TiAl (space group Pnma) / r2SCAN / ρ_calc: 3.872 g cm⁻³ / mean distance to the closest neighbouring atom: 2.728 Å / cell length a: 5.236 Å / b-axis lattice constant: 4.496 Å / length of lattice vector c: 5.454 Å / shortest interatomic distance involving Al: 2.728 Å; vs measured: TiAl (P4/mmm): density = 3.9 g/cm³
Ta2WMoP4 (space group Pmm2) / r2SCAN / ρ_calc: 10.52 g cm⁻³ / mean distance to the closest neighbouring atom: 2.485 Å / cell length a: 3.237 Å / b-axis lattice constant: 3.276 Å / length of lattice vector c: 11.39 Å / average distance from the P site to its 6 nearest neighbors: 2.493 Å
Ga3AlN2P2 (space group Cmm2) / r2SCAN / ρ_calc: 4.428 g cm⁻³ / mean distance to the closest neighbouring atom: 2.072 Å / cell length a: 7.017 Å / b-axis lattice constant: 7.056 Å / length of lattice vector c: 4.940 Å / average distance from the P site to its 4 nearest neighbors: 2.286 Å
V5Al (space group Cmmm) / r2SCAN / ρ_calc: 5.743 g cm⁻³ / mean distance to the closest neighbouring atom: 2.514 Å / cell length a: 4.321 Å / b-axis lattice constant: 12.36 Å / length of lattice vector c: 3.049 Å / first-shell ⟨d⟩ at the V site: 2.746 Å
NaBaBi (space group F-43m) / r2SCAN / ρ_calc: 4.735 g cm⁻³ / mean distance to the closest neighbouring atom: 3.478 Å / cell length a: 8.031 Å / average distance from the Bi site to its 8 nearest neighbors: 3.478 Å
Ti2TaNbGe2 (space group P-4m2) / r2SCAN / ρ_calc: 8.366 g cm⁻³ / mean distance to the closest neighbouring atom: 2.624 Å / cell length a: 3.763 Å / length of lattice vector c: 7.218 Å / average distance from the Ti site to its 5 nearest neighbors: 2.700 Å
CaIn2P2 (space group R-3m) / r2SCAN / ρ_calc: 4.433 g cm⁻³ / mean distance to the closest neighbouring atom: 2.686 Å / cell length a: 4.054 Å / length of lattice vector c: 26.19 Å / average distance from the Ca site to its 6 nearest neighbors: 2.948 Å
V3Ta2NbC6 (space group P-3m1) / r2SCAN / ρ_calc: 9.323 g cm⁻³ / mean distance to the closest neighbouring atom: 2.142 Å / cell length a: 3.067 Å / length of lattice vector c: 14.86 Å / average distance from the V site to its 6 nearest neighbors: 2.125 Å
Ba2SmZrO6 (space group C2/m) / PBEsol / ρ_calc: 6.622 g cm⁻³ / mean distance to the closest neighbouring atom: 2.220 Å / cell length a: 10.39 Å / b-axis lattice constant: 5.996 Å / length of lattice vector c: 6.050 Å / conventional unit cell angle β: 125.4 degrees
ScHfV2P2 (space group I4mm) / r2SCAN / ρ_calc: 7.103 g cm⁻³ / mean distance to the closest neighbouring atom: 2.562 Å / cell length a: 3.622 Å / length of lattice vector c: 13.80 Å / average distance from the Hf site to its 13 nearest neighbors: 2.962 Å
BeZn4SeTe4 (space group Imm2) / r2SCAN / ρ_calc: 5.471 g cm⁻³ / mean distance to the closest neighbouring atom: 2.512 Å / cell length a: 4.191 Å / b-axis lattice constant: 21.09 Å / length of lattice vector c: 5.906 Å / average distance from the Be site to its 4 nearest neighbors: 2.430 Å
rock-salt indium(III) nitride (space group Fm-3m), +1.5% uniaxial strain along [110] / HSE06 / ρ_calc: 8.508 g cm⁻³ / mean distance to the closest neighbouring atom: 2.304 Å / minimum first-shell distance around In: 2.304 Å / distance from In to its farthest first-shell neighbor: 2.336 Å / ⟨ε_⊥⟩: -0.358 %; vs measured: unstrained InN (wurtzite, P63mc): density = 6810 kg/m³ (300 K)
MgSc2CSn (space group P4/mmm) / r2SCAN / ρ_calc: 4.499 g cm⁻³ / mean distance to the closest neighbouring atom: 2.415 Å / cell length a: 4.546 Å / length of lattice vector c: 4.374 Å / average distance from the Sn site to its 12 nearest neighbors: 3.174 Å
Ti2InN (space group R3m) / r2SCAN / ρ_calc: 6.514 g cm⁻³ / mean distance to the closest neighbouring atom: 2.313 Å / cell length a: 3.060 Å / length of lattice vector c: 21.18 Å / shortest interatomic distance involving In: 2.976 Å; vs measured: Ti2InN (P63/mmc): density = 6.54 g/cm³ (theoretical density from lattice parameters)
ScB2C2 (space group I4/mcm) / r2SCAN / ρ_calc: 3.307 g cm⁻³ / mean distance to the closest neighbouring atom: 1.708 Å / cell length a: 5.258 Å / length of lattice vector c: 6.582 Å / average distance from the Sc site to its 16 nearest neighbors: 2.594 Å; vs measured: ScB2C2 (Pbam): density = 3.35 g/cm³ (from unit cell)
RbK3SeSO6 (space group P3m1) / r2SCAN / ρ_calc: 2.940 g cm⁻³ / mean distance to the closest neighbouring atom: 2.044 Å / cell length a: 6.161 Å / length of lattice vector c: 7.041 Å / average nearest-neighbor distance around K (CN = 6): 3.013 Å / average nearest-neighbor distance around Rb (CN = 6): 2.698 Å
Ba3InO (space group Pm-3m), +2% biaxial strain in the (001) plane / r2SCAN / ρ_calc: 5.290 g cm⁻³ / mean distance to the closest neighbouring atom: 2.983 Å / minimum first-shell distance around O: 2.701 Å / distance from O to its farthest first-shell neighbor: 2.808 Å / ε_⊥ (normal to the (001) plane): -1.901 %
RuCu7 (space group P4/mmm) / r2SCAN / ρ_calc: 9.597 g cm⁻³ / mean distance to the closest neighbouring atom: 2.532 Å / cell length a: 3.629 Å / length of lattice vector c: 7.172 Å / average distance from the Ru site to its 12 nearest neighbors: 2.576 Å
ordered Sn0.25Si0.75S2 (space group P-4) / r2SCAN / ρ_calc: 2.670 g cm⁻³ / mean distance to the closest neighbouring atom: 2.155 Å / cell length a: 5.610 Å / length of lattice vector c: 9.078 Å / average nearest-neighbor distance around Si (CN = 4): 2.137 Å / average nearest-neighbor distance around Sn (CN = 4): 2.410 Å
SrMgZn3 (space group I-4m2) / r2SCAN / ρ_calc: 4.696 g cm⁻³ / mean distance to the closest neighbouring atom: 2.776 Å / cell length a: 4.311 Å / length of lattice vector c: 11.72 Å / first-shell ⟨d⟩ at the Zn site: 2.691 Å
PtGe (space group P213) / PBEsol / ρ_calc: 13.84 g cm⁻³ / mean distance to the closest neighbouring atom: 2.563 Å / cell length a: 5.046 Å / average distance from the Pt site to its 13 nearest neighbors: 2.943 Å
SiTe2 (space group Ibam) / HSE06+D3 / ρ_calc: 4.300 g cm⁻³ / mean distance to the closest neighbouring atom: 2.512 Å / cell length a: 6.767 Å / length of lattice vector c: 6.440 Å / average distance from the Te site to its 2 nearest neighbors: 2.512 Å; vs measured: SiTe2 (phase not stated): density = 4.39 g/cm³
AgRu2 (space group P63/mmc) / PBEsol / ρ_calc: 11.81 g cm⁻³ / mean distance to the closest neighbouring atom: 2.589 Å / cell length a: 2.716 Å / length of lattice vector c: 13.65 Å / average distance from the Ru site to its 12 nearest neighbors: 2.711 Å
Ca2Mn3AgGe4 (space group C222) / r2SCAN / ρ_calc: 5.442 g cm⁻³ / mean distance to the closest neighbouring atom: 2.679 Å / cell length a: 5.987 Å / b-axis lattice constant: 10.95 Å / length of lattice vector c: 5.992 Å / average nearest-neighbor distance around Ag (CN = 4): 2.648 Å
Li2AuAs (space group Cmcm) / r2SCAN / ρ_calc: 6.732 g cm⁻³ / mean distance to the closest neighbouring atom: 2.574 Å / cell length a: 7.739 Å / b-axis lattice constant: 6.507 Å / average distance from the Li site to its 15 nearest neighbors: 3.107 Å
TaTi3Sb2P2 (space group P3m1) / r2SCAN / ρ_calc: 7.211 g cm⁻³ / mean distance to the closest neighbouring atom: 2.541 Å / cell length a: 3.658 Å / length of lattice vector c: 12.52 Å / average distance from the Ta site to its 3 nearest neighbors: 2.471 Å
ordered Cd0.8Zn0.2S (space group I-4m2) / r2SCAN / ρ_calc: 4.648 g cm⁻³ / mean distance to the closest neighbouring atom: 2.488 Å / cell length a: 4.069 Å / length of lattice vector c: 29.14 Å / average distance from the S site to its 4 nearest neighbors: 2.504 Å
MnPtH6 (space group R-3) / HSE06 / ρ_calc: 6.145 g cm⁻³ / mean distance to the closest neighbouring atom: 1.674 Å / cell length a: 4.503 Å / length of lattice vector c: 11.82 Å / average distance from the H site to its 2 nearest neighbors: 1.805 Å
Ba3SiSe4O (space group R3m) / r2SCAN / ρ_calc: 4.616 g cm⁻³ / mean distance to the closest neighbouring atom: 2.388 Å / cell length a: 9.691 Å / length of lattice vector c: 10.24 Å / average nearest-neighbor distance for selenium atoms: 2.506 Å
Ca2Pt2Cd (space group Immm) / r2SCAN / ρ_calc: 8.689 g cm⁻³ / mean distance to the closest neighbouring atom: 2.816 Å / cell length a: 4.432 Å / b-axis lattice constant: 5.891 Å / length of lattice vector c: 8.531 Å / average distance from the Cd site to its 4 nearest neighbors: 2.746 Å
LiHfIrSi (space group F-43m) / r2SCAN / ρ_calc: 11.64 g cm⁻³ / mean distance to the closest neighbouring atom: 2.659 Å / cell length a: 6.141 Å / average distance from the Si site to its 8 nearest neighbors: 2.659 Å
HfRuIrGa (space group F-43m) / r2SCAN / ρ_calc: 14.74 g cm⁻³ / mean distance to the closest neighbouring atom: 2.706 Å / cell length a: 6.249 Å / average distance from the Hf site to its 8 nearest neighbors: 2.706 Å